Computed values

Calculations on Au4ZnCd3 (R-3m) with GGA-PBE (remark: doubtful: it includes the strain energy of another functional's geometry) yield a mixing energy relative to AuCd and AuZn in the R3̄m structure of 17.49 meV/atom.